Simulation summary

Sr3MgNb2O9 (P-3m1) was studied in DFT (r2SCAN), where its mean electron mass equals 0.88 electron masses.
Within r2SCAN+rVV10, HgPuRbS3 (Cmcm) is found to have a mean electron mass of 4.90 electron masses.